[r2SCAN+rVV10] anti-CdI2-structured tantalum hemicarbide (011̄2) covered by niobium(110): interface separation energy = 4.05 J/m², work of adhesion Wad (at most 2γ_metal) = 4.05 J/m², equilibrium wetting angle θeq = 50.7 °, interface spacing = 1.94 angstrom
[r2SCAN+rVV10] Nb₃Pt(100) (Pm3̄n) on cesium sulfide (100) (Pnma) (remark: this method failed a lab check: work of separation): work of separation per unit area = 0.944 J/m²
[r2SCAN+rVV10] strontium nitride bromide (101̄4) (R3̄m) on lead sesquioxide (101̄) (P2₁/c): work of separation per unit area = 1.31 J/m², shortest nearest-neighbor distance across the interface = 1.48 angstrom, interfacial dipole shift = -1.68 eV
[r2SCAN+rVV10] Gd₂BiO₂(001) (I4/mmm) on carbon(0001) (P6₃/mmc), lattice match 2: work of separation per unit area = 1.44 J/m², shortest nearest-neighbor distance across the interface = 2.57 angstrom, junction contact potential = -0.456 eV
[r2SCAN+rVV10 with HSE06 band edges] strontium titanate (100) (Pm3̄m)/NaTmS₂(101̄4) (R3̄m) stack (remark: 4f levels left out): VBO (SrTiO₃ − NaTmS₂) = -1.94 eV, CBO (SrTiO₃ − NaTmS₂) = -1.77 eV
[r2SCAN+rVV10] silicon carbide (110) (F4̄3m) on RuAl₂(111) (Fddd): work of separation per unit area = 3.07 J/m², shortest nearest-neighbor distance across the interface = 1.91 angstrom, interfacial dipole shift = 0.944 eV
[r2SCAN+rVV10 with HSE06 band edges] Ba₄As₂O(001) (I4/mmm)/AlInP₂(100) (P4̄m2) [zincblende (110)] stack: VBO (Ba₄As₂O − AlInP₂) = 0.561 eV, CBO (Ba₄As₂O − AlInP₂) = -0.493 eV
[r2SCAN+rVV10 with HSE06 band edges] aluminum(110) (Fm3̄m)/copper niobium sulfide (110) (P4̄3m) interface, lattice match 3 (remark: this method failed a lab check: a barrier's change between two metals on one substrate): Schottky barrier Φn = 0.977 eV, Schottky barrier Φp = 1.60 eV
[r2SCAN+rVV10] gallium selenide (0001) (P6₃/mmc) on cadmium fluoride (111) (Fm3̄m): work of separation per unit area = 0.478 J/m², shortest nearest-neighbor distance across the interface = 3.08 angstrom, interfacial dipole shift = -0.851 eV
[r2SCAN+rVV10 with HSE06 band edges] P63mc MgTe(11-20) on Fm-3m CaO(100): VBO (MgTe − CaO) = 2.03 eV, CBO (MgTe − CaO) = -0.173 eV
[r2SCAN+rVV10] monolayer GaSe on Y(0001) (remark: the sheet didn't stay whole): energy per unit area to separate the interface into unrelaxed slabs = 4.58 J/m², interface distance d = 1.88 angstrom, contact work function = 3.24 eV, sheet-induced vacuum level shift = 2.28 eV
[r2SCAN+rVV10] vanadium aluminum carbide (101̄0) (P6₃/mmc) on chromium aluminum carbide (101̄0) (P6₃/mmc), lattice match 3: work of separation per unit area = 5.09 J/m², shortest nearest-neighbor distance across the interface = 1.97 angstrom, junction contact potential = -0.0563 eV
[r2SCAN+rVV10] Fm-3m TiC(100) on I4/mmm Sr4As2O(001): shortest nearest-neighbor distance across the interface = 2.85 angstrom, interfacial dipole shift = 1.22 eV
[r2SCAN+rVV10 with HSE06 band edges] dicobalt silicide (101) (Pnma)/SrZn₂P₂(0001) (P3̄m1) interface (remark: this method failed a lab check: a barrier's change between two metals on one substrate): Schottky barrier Φn = 0.435 eV, Schottky barrier Φp = 1.01 eV
[r2SCAN+rVV10] P21/c Co2Al9(001) on Fm-3m Au(111), fit 3: work of separation per unit area = 2.75 J/m², shortest nearest-neighbor distance across the interface = 2.51 angstrom, junction contact potential = -0.941 eV
[r2SCAN+rVV10] orthorhombic Co₃FeMn₄ (space group #71): interfacial adhesion work W_adh with Zn(0001) at the r²SCAN+rVV10 level = 3.33 J/m², wetting ratio with the zinc (0001) surface calculated using r2SCAN with the rVV10 van der Waals correction = 2.795
[r2SCAN+rVV10] PtSb(101̄1) (P6₃/mmc) on manganese(II) oxide (100) (Fm3̄m) (remark: this method failed a lab check: work of separation): work of separation per unit area = 1.20 J/m²
[r2SCAN+rVV10] NaHoS₂(101̄4) (R3̄m) on silicon(110) (Fd3̄m), lattice match 3: work of separation per unit area = 0.753 J/m², shortest nearest-neighbor distance across the interface = 2.25 angstrom, interfacial dipole shift = -1.89 eV
[r2SCAN+rVV10] YGa₂(0001) (P6/mmm) on cadmium cyanamide (011̄2) (R3̄m): shortest nearest-neighbor distance across the interface = 2.33 angstrom, interfacial dipole shift = 0.439 eV
[r2SCAN+rVV10] strontium metaniobate (010) (P2₁/c) on cesium lead chloride (110) (Pm3̄m): work of separation per unit area = 0.702 J/m², shortest nearest-neighbor distance across the interface = 2.56 angstrom, interfacial dipole shift = -0.168 eV
[r2SCAN] orthorhombic Co₂Sc₆Si (space group #71): mass of Mg taken up in step 1 relative to initial sample mass = 5.8 %
[r2SCAN+rVV10] silver(100) (Fm3̄m) on cesium zirconium chloride (100) (Fm3̄m), lattice match 4 (remark: this method failed a lab check: work of separation): work of separation per unit area = 0.217 J/m²
[r2SCAN+rVV10] Bi₂Al₄O₉(100) (Pbam) on copper indium sulfide (110) (I4̄2d), lattice match 2: work of separation per unit area = 0.716 J/m², shortest nearest-neighbor distance across the interface = 1.84 angstrom, interfacial dipole shift = -1.68 eV
[r2SCAN+rVV10 with HSE06 band edges] P63/mmc C(0001) on F-43m CdTe(110) (remark: this method failed a lab check: a barrier's change between two metals on one substrate): Schottky barrier Φn = 0.431 eV, Schottky barrier Φp = 0.860 eV